crystal; symmetry; functional; remark; formation energy referenced to the F4̄3m phases of GaN and InN [meV per atom]
InGaN₂; P4̄m2; PW91; doubtful: it includes the strain energy of another functional's geometry; 48.36